Calculated properties

A vanadium substitutional on silicon in sinoite (disilicon dinitride oxide) (charge state +1) was studied in r²SCAN (remark: such values missed their lab check; the frozen core may make Si's shifts 10 to 20% too large), where its initial-state Si 2p core-level binding-energy shift relative to the perfect crystal (single atom 3.0 Å from the defect center, lower value of the 2 inequivalent sites at that distance) equals 0.74 eV, its initial-state ΔEB(Si 2p) w.r.t. perfect crystal (avg. of 3 atoms at r = 3.0 Å from defect center, higher-valued of 2 site types at this r) equals 0.85 eV, its Si 2p binding-energy shift from the defect-free crystal in the initial-state approximation (average of 2 atoms 3.1 Å from the defect center) equals 0.80 eV and its initial-state ΔBE(Si 2p) vs. defect-free crystal (single atom at r = 3.3 Å from defect center) equals 0.56 eV.

Within r²SCAN, the vacancy–hydrogen complex (V_Hf–H_i) in hafnon (hafnium silicate) (charge state -1) (remark: such values missed their lab check) is found to have an initial-state ΔBE(Si 2p) vs. defect-free crystal (single atom at r = 2.8 Å from defect center) of -0.82 eV, an initial-state ΔBE(O 1s) vs. defect-free crystal (single atom at r = 2.8 Å from defect center) of -1.54 eV, an initial-state ΔBE(O 1s) vs. defect-free crystal (single atom at r = 2.9 Å from defect center) of 2.30 eV, an initial-state ΔBE(Si 2p) vs. defect-free crystal (single atom at r = 3.0 Å from defect center) of 0.02 eV, an initial-state ΔBE(Si 2p) vs. defect-free crystal (single atom at r = 3.3 Å from defect center) of -0.11 eV and an initial-state O 1s core-level binding-energy shift relative to the perfect crystal (single atom 3.5 Å from the defect center, lower value of the 2 inequivalent sites at that distance) of -0.37 eV.

The arsenic–gallium complex (As_Si–Ga_Si) in 4H-silicon carbide (4H stacking, defect charge 0, Si site with 4×C at 1.88 to 1.89 Å plus Si site with 4×C at 1.89 to 1.90 Å) was studied in r²SCAN (remark: such values missed their lab check), where its Si 2p binding-energy shift from the defect-free crystal in the initial-state approximation (average of 2 atoms 3.4 Å from the defect center) equals -0.19 eV, its Si 2p binding-energy shift from the defect-free crystal in the initial-state approximation (average of 2 atoms 4.1 Å from the defect center) equals -0.22 eV and its Si 2p binding-energy shift from the defect-free crystal in the initial-state approximation (average of 2 atoms 4.4 Å from the defect center) equals -0.22 eV.